Simulation summary

* C10H6BrNO2 (P-1): r²SCAN+rVV10 incompressibility 13 GPa